First-principles data

ZrTeS4, Nb substituting for Te in a sheet, 1 in 6; DFT (PBEsol); total spin magnetic moment of the cell: 1 μB; largest local spin magnetic moment μ_spin: 0.417 μB
rhombohedral ScF₃ [R3̄c, rhombohedral], neutral point defect V_F, calculated in a cell of 32 atoms; DFT (PBEsol); average outward movement of the atoms coordinating the defect site: -0.031 Å; displacement d_max of the most displaced host atom: 0.148 Å
GeSi11C2 [R3m], N substituting for C (site 1 of 2), 1 in 6; GFN1-xTB (tight binding); mean density of states in a window of roughly ±0.4 eV centred on EF: 0.168 states/eV per atom
trigonal Ni₄Co₃Fe₃ [P3m1, trigonal]; SevenNet-0 (machine-learned potential); formation energy per atom: 0.05 eV atom⁻¹
Sr2Sb [I4/mmm], (100) surface, 4.9 Å film; r2SCAN meta-GGA; ionization potential: 2.31 eV
orthorhombic TiHfSiGeO₈ [Imm2, orthorhombic]; DFT-LDA; reciprocal of the direction-averaged inverse hole effective mass: 1.655 m_e
tetragonal GaNiFeNb (100) [I4̄m2, tetragonal], d_slab = 7.7 Å; HSE06 hybrid DFT; calculated bandgap: 0.00 eV
Mg5Ag2Zn [Pbam], neutral Ag vacancy, 32-atom cell; HISS; mean density of states in a window of roughly ±0.4 eV centred on EF: 0.247 states/eV per atom